DFT results

Compound & Space group & Method & Remark & Result \\
\hline
Cr$_{2}$YTbO$_{8}$ & F222 & r2SCAN+U & - & electron band mass 4.10 m_0 \\
Pb$_{3}$Se$_{2}$O$_{6}$I$_{2}$ & C2/c & r2SCAN shifted to the HSE06 gap & - & photon energy at which the direct absorption coefficient reaches 1 μm⁻¹ 3.79 eV; calculated absorption threshold measured from the band-gap energy 0.12 eV; photon energy at which the direct absorption coefficient reaches 10 μm⁻¹ 4.02 eV; 589 nm absorption coefficient due to k-conserving transitions 0.00 per μm; theoretical maximum power conversion efficiency of a 0.5 μm thick solar cell from direct absorption 0.4 % \\
RuMoCaP$_{2}$ & I$\bar{4}$m2 & r²SCAN & - & CIELAB lightness L* 71; redness (a*) -2; yellowness (b*) -1; chroma C* 2 \\
FeSr$_{2}$F$_{6}$ & P2$_{1}$/c & r2SCAN+U & - & elastic stiffness constant C$_{11}$ 43.4 GPa; elastic stiffness constant C$_{12}$ 40.2 GPa; elastic stiffness constant C$_{13}$ 26.7 GPa; elastic stiffness constant C$_{22}$ 98.0 GPa; elastic stiffness constant C$_{23}$ 47.9 GPa; elastic stiffness constant C$_{33}$ 80.6 GPa \\
OsFr$_{4}$O$_{4}$ & I4/m & r2SCAN+rVV10 shifted to the HSE06 gap & - & calculated absorption threshold measured from the band-gap energy 0.67 eV; photon energy at which the direct absorption coefficient reaches 10 μm⁻¹ 2.88 eV; 589 nm absorption coefficient due to k-conserving transitions 0.00 per μm; theoretical maximum power conversion efficiency of a 0.5 μm thick solar cell from direct absorption 3.3 % \\
Sn$_{6}$Fe$_{6}$Dy & Cmcm & r²SCAN & - & net non-4f magnetic moment 0.00 μB per formula unit \\
CeBaBr$_{6}$ & Cc & r2SCAN+rVV10 & - & calculated direct band gap 1.31 eV \\
Cs3UF7 & Cm & r2SCAN+U & - & magnitude of the U spin magnetic moment with spin-orbit coupling 1.57 μB; total spin magnetization with SOC 1.90 μB per formula unit \\
RuPSe & P2$_{1}$/c & r²SCAN & - & mean Bader charge on ruthenium atoms 0.29 e; mean Bader charge on phosphorus atoms -0.04 e; mean Bader charge on selenium atoms -0.25 e \\
PtCoTi$_{3}$ & P2$_{1}$/m & r²SCAN & - & magnetic moment 0.00 Bohr magnetons per atom \\
tetragonal U(P$_{2}$S$_{6}$)$_{2}$ & I4$_{1}$/a, No. 88 & r2SCAN+rVV10 & - & magnetic moment 0.12 Bohr magnetons per atom \\
Ba6Ag3N & P21/c & r²SCAN & - & mean Bader charge on barium atoms 1.04 e; mean Bader charge on silver atoms -1.46 e; mean Bader charge on nitrogen atoms -1.88 e \\
Sc7SiS5 & Cmcm & r²SCAN & metallic, and in good metals electrons carry most of the heat & Pugh ratio (K/G) 1.80; longitudinal sound velocity 7.09 km s⁻¹; transverse elastic wave velocity v$_{t}$ 4.01 km s⁻¹; average speed of sound 4.46 km s⁻¹; θ$_{D}$ 502 K; minimum lattice thermal conductivity 1.2 W/mK \\
Zr$_{4}$PTe$_{4}$ & C2/m & r2SCAN+rVV10 & - & zz component of the P electric-field-gradient tensor in its principal axis system -1.22 ×10²¹ V/m²; η of the EFG at P 0.63 \\
Al$_{8}$Mn$_{4}$Hf & I4/mmm & r²SCAN & - & real part of the dielectric function at 633 nm -1.1; imaginary permittivity ε″ at 633 nm 16 \\
HgMn4Cl8 & C2/m & HSE & - & calculated direct band gap 3.06 eV; bandgap calculated with spin–orbit coupling (SOC) 2.84 eV \\